Simulation summary

orthorhombic Fe5Ni (Cmmm) was studied in PBE, where its transverse speed of sound in a polycrystal equals 3.016 km/s and its elastic Debye temperature equals 443.1 K. Within LDA, SnSi3Ge4 (P-43m) is found to have a transverse speed of sound in a polycrystal of 3.400 km/s and an elastic Debye temperature of 399.0 K. Within Stillinger-Weber (force field), CdHgZnTe3 (P1) is found to have a transverse speed of sound in a polycrystal of 1.654 km/s and an elastic Debye temperature of 174.0 K. monoclinic Cs3RbBa4I12 (Pm) was studied in PET-MAD-S 1.6 (machine-learned potential), where its transverse speed of sound in a polycrystal equals 1.125 km/s and its elastic Debye temperature equals 101.8 K. Cd2Sn2AsP3 (C2) was studied in PET-OMat-S (machine-learned potential), where its transverse speed of sound in a polycrystal equals 2.412 km/s and its elastic Debye temperature equals 266.4 K. Within MACE-MPA-0 (machine-learned potential), Ta12GaGe3 (Fm-3) is found to have a transverse speed of sound in a polycrystal of 2.289 km/s and an elastic Debye temperature of 298.4 K. Within PET-OMat-S (machine-learned potential), Ir4Pt2NiPdSi8 (Cm) is found to have a transverse speed of sound in a polycrystal of 2.716 km/s and an elastic Debye temperature of 370.7 K. triclinic Al2Ga4P3As3 (P1) was studied in PET-OMat-S (machine-learned potential), where its transverse speed of sound in a polycrystal equals 3.256 km/s and its elastic Debye temperature equals 382.3 K. Within PBEsol, tetragonal Ta4N4SeS3 (I4mm) is found to have a transverse speed of sound in a polycrystal of 2.611 km/s and an elastic Debye temperature of 373.5 K. Within MACE-MPA-0 (machine-learned potential), SnGeBiSb3Te8 (Pm) is found to have a transverse speed of sound in a polycrystal of 1.225 km/s and an elastic Debye temperature of 130.0 K. rhombohedral Pt3PdBi7Sb (R3) was studied in MACE-MPA-0 (machine-learned potential), where its transverse speed of sound in a polycrystal equals 1.464 km/s and its elastic Debye temperature equals 165.2 K. NaLi7HfO6 (P1) was studied in SevenNet-0 (machine-learned potential), where its transverse speed of sound in a polycrystal equals 3.259 km/s and its elastic Debye temperature equals 504.6 K.